First-principles data

| compound | space group | case | theory | remark | result |
|---|---|---|---|---|---|
| polar orthorhombic (Pca2_1) Hf₀.₅Zr₀.₅O₂, Al on 3.12% of cation sites, Sc on 3.12% of cation sites, compensating O vacancies on 1.56% of O sites | - | no applied stress, Hf₁₅Zr₁₅AlScO₆₃ quasirandom supercell (one configuration), homogeneous reversal via polar-spacer layer interchange | r2SCAN meta-GGA | not checked against measurements; another path to the same state is lower | polarization switching barrier 63.6 meV per formula unit |
| bare Si(100) slab with p(2×2) dimer buckling | - | C atom (in C12H29N3Ta; bonded to 3 H and C; 1.6 Å above the adsorbate-free surface's top heavy atom; one of 2 alike) of reacted Ta(NtBu)(NEt2)3 (split into C12H29N3Ta (on Si) and C4H10N (on Si)), at a coverage of 0.42/nm² | r2SCAN ΔSCF on r2SCAN+rVV10 geometries | its lab check passed, but had no case like this; other products may be lower | C 1s BE (vs. E_vac of the adsorbate-free surface, one-point calibration to experiment) 289.58 eV |
| amorphous Ga-Zn oxide (Ga:Zn = 1:2) | - | O atom (neighbours Zn at 1.95 Å (which has 4 O), Zn at 1.98 Å (3 O), Ga at 2.00 Å (4 O), Zn at 2.10 Å (4 O); 2.28 Å from the defect) at an O vacancy (charge 0; the missing O was bonded to 2 Ga and 2 Zn; nearest metals Ga at 1.5 Å, Zn at 1.5 Å, Ga at 1.9 Å, Zn at 2.9 Å and Ga at 3.5 Å) | LAK ΔSCF on r2SCAN geometries | not checked against measurements; a learned potential made the glass | XPS chemical shift ΔEb of the O 1s level relative to its mean in the defect-free film -0.50 eV |
| the reaction CH2CH* → CH2C* + H* on Al/Cu-terminated θ-CuAl2(101) | - | - | r2SCAN+rVV10//rev-vdW-DF2 | the same calculation in rev-vdW-DF2 missed its lab check; the surface itself rearranges | forward activation barrier from the adsorbed reactant 1.73 eV |
| an extra Ir atom in amorphous Si2N2O | - | mean over cells' lowest sites | r2SCAN+rVV10 on r2SCAN geometries | not checked against measurements; a learned potential made the glass; the guest binds to a flaw of the glass in some cells | charge-state transition level (+/0) referenced to the VBM 0.35 eV; acceptor ionization energy (0/-) 1.54 eV |
| beta-Si₃N₄ | P6₃/m, hexagonal | pair made of a substitutional germanium impurity at the silicon site and a substitutional germanium impurity at the silicon site (GeSi–GeSi), net spin moment: 1 μB for charge -1, 0 μB for charge -2, metastable defect configuration for charge -2 | HISS | one charge is never the lowest (negative U); such values missed their lab check | relaxation energy in charge state -1, from the equilibrium geometry of charge state -2 1.64 eV; Huang–Rhys factor in charge state -1, starting from the geometry of charge state -2 37; effective phonon energy at charge -1, -1/-2 configuration coordinate 41 meV; relaxation energy in charge state -2, from the equilibrium geometry of charge state -1 1.39 eV; Huang–Rhys factor in charge state -2, starting from the geometry of charge state -1 29; effective phonon energy at charge -2, -1/-2 configuration coordinate 43 meV |
| cubic Au | Fm-3m, cubic | substitutional Re on the Au site at the 1/2⟨110⟩ 60° dislocation, slip vector 1/2⟨110⟩ on (111), line sense along ⟨110⟩, one defect per 8.7 Å of dislocation length | r2SCAN on PBEsol geometries | this method missed its lab check in other metals; only the best place tried, as it's hardly bound or is repelled | binding energy to the dislocation (positive = attractive) 0.04 eV |
| amorphous In-Ga oxide (In:Ga = 1:2) | - | Ga atom (bonded to 4 O; 3.22 Å from the defect) at an O vacancy holding two H (charge 0; as two H on metals; the missing O was bonded to 3 Ga; nearest metals Ga at 1.9 Å, Ga at 2.3 Å, Ga at 2.4 Å, Ga at 2.9 Å and Ga at 3.0 Å) | HSE06 on r2SCAN geometries | such values missed their lab check; a learned potential made the glass; the sign means little, as η is near 1 | ⁷¹Ga quadrupolar coupling constant C_Q -14.4 MHz |
| one zirconium atom incorporated on the tantalum sublattice of TaSi₂ at 3.3 Å below the silicon-terminated (10-12) face | - | - | RPBE on rescaled rev-vdW-DF2 geometries | the same calculation in rev-vdW-DF2 missed its lab check on pure metals | formation energy of substitutional Zr on the Ta site (referenced to the elemental solids) -0.11 eV; energy change on moving the impurity to this site from an equivalent site 4.2 Å below the surface -0.07 eV |
| surface dissociation step SiCl₂I₂* + * → SiCl₂I* + I* on Si/Ti-terminated Ti₅Si₃(0001) | - | - | harmonic transition-state theory on rev-vdW-DF2 | this method missed its lab check on barriers; the program warned about an electronic state; it probably has a faster way to split; a reactant or product has no intact minimum | log₁₀(k_−1/s⁻¹), reverse step, per site with θ = 1 for each reacting adsorbate, T = 300 °C -8.1 |
| hexagonal TaN (tantalum nitride) | P-6m2, hexagonal | WC-type phase, stretched in the [2-1-13] direction under uniaxial stress conditions | RPBE | the same calculation in r2SCAN missed its lab check; in r2SCAN an instability sets in before the peak | ideal tensile strength (first maximum of the true stress) 42.2 GPa |
| 2H-AlN | - | substitutional tantalum impurity at the aluminum site (TaAl), charge -1, spin 3/2, about Cs symmetry, nucleus: Al with 4 N at 1.85 to 1.91 Å, 3.34 Å from the atom with the most spin | r2SCAN on HSE06 geometries | sensitive to the k-mesh; the isotropic part lacks core polarization | isotropic hyperfine parameter a for ²⁷Al 12.0 MHz; ²⁷Al dipolar hyperfine coupling b (A∥ = a_iso + 2b) 0.68 MHz |
| cubic ordered Ga₀.₈₇₅Al₀.₁₂₅As | F-43m, cubic | substitutional germanium impurity at the arsenic site (GeAs), ordered alloy, 16e Wyckoff site, 4-fold Ga coordination, average bond length 2.46 Å, defect-favouring growth limit, μ_Ge = 0 eV and μ_As = -0.9 eV referenced to the pure elements | r2SCAN with HSE06 band edges + a hydrogenic model with r2SCAN's band mass | not checked against measurements | formation energy at the VBM for charge state 0 0.86 eV |
| Ga₂O₃ in non-crystalline form | - | reaction Ga-O + H2S → Ga-SH + H-O of one molecule with one Ga-O bond, lowest obtained in a survey of bonds of the same type | r2SCAN on r2SCAN+rVV10 geometries | the same calculation in r2SCAN+rVV10 missed its lab check on reaction energies; a learned potential made the glass; the search is unsure in glasses with a metal; the attacked bond doesn't fully break | net reaction energy E_rxn (reference: molecule in vacuum and empty glass matrix, negative values favorable) -0.64 eV |
| clean Ge(001)-(2×1) surface | - | band of the antisymmetric Ge-H stretch of GeH3 bonded to Ge (2 modes per cell) at the reacting site after the step GeH4(g) → GeH3* + H* (at the two atoms of one dimer (bare Ge and bare Ge)), computational cell 2.6 nm² in area | rev-vdW-DF2 | the product may have lower forms | intensity-weighted mean harmonic frequency 2053 cm-1 |
| rutile GeO2 | P42/mnm | Co on Ge's site, charge 0, spin 1/2, about D2h symmetry, nucleus: Co with 6 O at 1.87 Å, part of the defect and with the most spin | HSE06 hybrid DFT | transition-metal guests' couplings missed their lab check; the orbital term is left out, and may be large | isotropic hyperfine coupling constant of ⁵⁹Co -116 MHz; axial part (A∥ − A_iso)/2 of the ⁵⁹Co hyperfine coupling -149 MHz |
| sinoite (Si₂N₂O) | - | pair made of a nitrogen-on-oxygen antisite defect and an oxygen-on-nitrogen antisite defect (NO–ON), minimum-energy configuration at every charge state | r2SCAN meta-GGA | not checked against measurements | charge-state transition level (0/2-) referenced to the VBM 4.37 eV; pressure derivative of the (0/-2) level position above the valence-band maximum 12 meV/GPa; linear pressure coefficient of E_CBM − ε(0/-2) 54 meV/GPa |
| the reaction Hf(N(CH3)2)3(Cp)* → Hf(cyclo[CCHCHCHCH])(N(CH3)2)3* + H* on Si-terminated HfSi(210) (axes b < c < a) | - | - | r2SCAN+rVV10//rev-vdW-DF2 | this method puts whole depositions too far uphill; an adsorbate's ring lies on the surface, and has nearly left its metal | reaction energy with each species adsorbed separately -1.21 eV |
| SiO₂ on (001)-oriented Si | - | Si atom (bonded to 1 F at 1.59 Å, 1 O at 1.64 Å and 2 Si at 2.33 to 2.37 Å; bonded to the added F; 0.8 Å into the Si from the interface) at a regular Si-Si bond with added 2 F (charge 0; 1.1 Å into the amorphous SiO2 from the interface) in a stack | PBEsol ΔSCF on HSE06 geometries | atoms' shifts narrowly missed their lab check; one small model of the interface; atoms move off their sites; the frozen core made Si's shifts 12% too large in test molecules | Si 2p core-level binding-energy shift ΔEB from the average peak position inside the pristine silicon 1.79 eV; initial-state term of the Si 2p XPS chemical shift, measured from the mean peak position within the Si layer of the defect-free model 1.10 eV; core-hole relaxation contribution to the Si 2p photoelectron binding-energy shift, with zero at the mean line inside the defect-free silicon 0.69 eV |
| reaction Hf(NH2)(Cp)* → HfCp(NH)* + H* on Hf/N-terminated HfN(100) | - | - | optB88-vdW//rev-vdW-DF2 | the same calculation in rev-vdW-DF2 missed its lab check; the barrier may be too low, as DFT didn't follow the whole path | forward activation barrier from the adsorbed reactant 0.75 eV |
| HfSi2 | Cmcm | free-standing 0.97 nm thick (010) film, 6 atomic layers, both faces Si-terminated and cut 2.10 Å above the next Hf layer, 300 K, current along [001] | r2SCAN meta-GGA | not checked against measurements | ballistic conductance per unit width 10.1 G₀/nm; specific ballistic conductance Gb/A 0.802 ×10¹⁵ S/m²; ballistic conductance per area normalized to the bulk value 1.92; conductivity relative to bulk at the same constant relaxation time 1.45 |
| rhombohedral LaAlO3 | R-3c | Ni on Al's site, charge +1 | r2SCAN meta-GGA | such values missed their lab check, which had only other elements | La 3d ΔBE (initial state, defective minus perfect crystal, 8-atom average at 3.3 Å from the defect center) 0.09 eV; Al 2p ΔBE (initial state, defective minus perfect crystal, 2-atom average at 3.8 Å from the defect center) 0.23 eV |
| wurtzite GaN | P63mc | Fe on Ga's site next to O on N's site, charge +1, spin 5/2, about Cs symmetry, nucleus: Ga with 4 N at 1.94 to 1.95 Å, 3.2 Å from the atom with the most spin | r2SCAN on HSE06 geometries | - | ⁶⁹Ga quadrupole coupling constant -3.75 MHz; local spin population from Voronoi analysis 0.013 electrons |
| one adsorbed Re atom at a B-type step (triangular, {111}-like step face) on Re(0001) | - | - | transition-state theory on RPBE with r2SCAN+rVV10's prefactor | the same calculation in r2SCAN+rVV10 missed its lab check on barriers | jump rate per path parallel to the step at its foot, 25 °C 1300 s⁻¹; jump rate per path parallel to the step at its foot, 100 °C 88000 s⁻¹; jump rate per path parallel to the step at its foot, 250 °C 1.1e+07 s⁻¹; jump rate per path parallel to the step at its foot, 400 °C 1.5e+08 s⁻¹ |
| dissociation of adsorbed Ir(CH₂CHCH₂)(CO)₃ into adsorbed Ir(CH₂CHCH)(CO)₃ and H on CO-precovered Ir(211) (7.7 CO per nm²) | - | slab area 1.82 × 10⁻¹⁴ cm² per cell | RPBE//rev-vdW-DF2 | an adsorbed state may be short-lived; it may split as it lands; only an estimate, as no saddle converged; the reactant is unbound in this method, so this means little | forward activation barrier from the adsorbed reactant 0.88 eV |
| amorphous HfO₂/amorphous InGaZnO₄ heterostructure | - | added F atom (bonded to 2 Hf at 2.06 to 2.26 Å with an angle of 119°; 2.7 Å into the amorphous HfO2 from the interface) at an O vacancy with added 2 F (charge +2; 0.9 Å into the amorphous HfO2 from the interface) in a stack | PBEsol ΔSCF on HSE06 geometries | atoms' shifts narrowly missed their lab check; one small model of the interface; includes a wider rearrangement of the stack; atoms move off their sites | core-level F 1s binding energy (on a scale that puts the mean O 1s line of the amorphous HfO2 at 531 eV, calibrated to one measured line of each element) 685.97 eV |
| near-interface Si dangling bond with two Si and one O back-bonds at SiO₂ on Si-strained Si₀.₇₅Ge₀.₂₅(001) | - | 0.7 Å into the Si0.75Ge0.25 from interface 2, total charge 0, reaction: Si• + H2 → Si-H + H | RPBE | one path at one site in one model; the same calculation in HSE06 missed its lab check | reaction energy ΔEr with non-interacting reactants and non-interacting products 1.44 eV |
| the gas-phase ion-pair formation e⁻ + Sc(NMe2)3 → Sc(NMe2)2⁺ + NMe2⁻ + e⁻ | - | - | ωB97M-V//ωB97X-D3(BJ) | not checked against measurements | thermochemical threshold Eth(0 K) 8.55 eV |
| initially bare Mo(100), after adsorbing 1.3 Br per nm² | - | 0.79 nm² cell | r2SCAN+rVV10 | a rebuilt layer, which a real surface needn't reach; from a provisional projection; r2SCAN+rVV10's magnetism here may be an artefact | bond-averaged Br-Mo ICOHP for added Br atoms with Mo coordination number 4 -1.27 eV; mean ICOBI per Br–Mo bond, added Br with 4 Mo neighbors 0.21 |
| uncovered (0001) face of ruthenium | - | band of the antisymmetric C-H stretch of CH3 bonded to Ru and Si (2 modes per cell) at the reacting site after the step SiHMe3 → SiMe3* + H*, computational cell 1.0 nm² in area | rev-vdW-DF2 | such values missed their lab check in r2SCAN+rVV10; the product may have lower forms | intensity-weighted mean harmonic frequency 3016 cm-1 |
| gas-phase abstraction Mo((CH3)3CN)2(N(CH3)2)2 + CH3 → Mo(CH3C(CH2)(CH3)N)((CH3)3CN)(N(CH3)2)2 + CH4 | - | - | transition-state theory with Eckart tunneling on ωB97M-V//ωB97X-D3(BJ) | not checked against measurements | log₁₀[k∞(100 °C)/(cm³ molec⁻¹ s⁻¹)] -19.6; log₁₀[k∞(200 °C)/(cm³ molec⁻¹ s⁻¹)] -18.5; log₁₀[k∞(300 °C)/(cm³ molec⁻¹ s⁻¹)] -17.6; log₁₀[k∞(400 °C)/(cm³ molec⁻¹ s⁻¹)] -17.0 |
| scission of Al(CH₃)F₂* into AlF₂* and CH₃* on Al-terminated ZrAl₃ (110) in the D0₂₃ (ZrAl3-type) structure | - | - | optB88-vdW//rev-vdW-DF2 | the same calculation in rev-vdW-DF2 missed its lab check; the top lies below the separated reactants or products | forward activation barrier from the adsorbed reactant 0.47 eV; Ea,app (from the gas-phase reactant) -1.54 eV |